First-principles data

r2SCAN+rVV10 gives triclinic Tl4Ta2Se11 (P-1, no. 2) an effective mass of electrons at an angle of 10° to [110] of 1.0 mₑ, an effective mass of electrons at an angle of 12° to [10−1] of 2.6 mₑ and an effective mass of electrons at an angle of 13° to [1−11] of 4.1 mₑ.

r2SCAN+U+rVV10 predicts that trigonal Mn2I3Br (P3m1, no. 156) has a m_n* parallel to the (001) plane of 0.83 mₑ.

r2SCAN+rVV10 gives Cs2TaI4Br2 (C2/m) a b-axis electron effective mass of 0.97 mₑ and an electron effective mass along a of 1.3 mₑ.

r2SCAN+rVV10 predicts that monoclinic K3BS3 (P21/c, no. 14) has a b-axis electron effective mass of 2.0 mₑ, an effective mass of electrons at an angle of 12° to [101] of 3.1 mₑ and an effective mass of electrons at an angle of 2° to [10−1] of 11 mₑ.

r2SCAN+U predicts that triclinic Mn3(P2O7)2 (P1, no. 1) has a b-axis electron effective mass of 3.9 mₑ.

r2SCAN+rVV10 predicts that RbLiPuTe3 (Cmcm) has an electron mass parallel to the c-axis of 1.8 mₑ and an electron effective mass along a of 4.6 mₑ.

r2SCAN+rVV10 gives orthorhombic CsAuPuS3 (Cmcm, no. 63) an electron effective mass along a of 2.7 mₑ and an electron mass parallel to the c-axis of 11 mₑ.

r2SCAN+rVV10 gives monoclinic Cs3CeBi2Se6 (C2/m, no. 12) a m_e* at 5° from a of 0.51 mₑ, a b-axis electron effective mass of 0.62 mₑ and a m_e* at 5° from the ab-plane normal of 5.7 mₑ.